Simulation summary

When 4Hc-tantalum diselenide (-0.5% biaxial strain parallel to (0001)) is calculated with HSE06+D3(BJ), the DOS within ~0.4 eV of E_F is 0.504 states/eV per atom.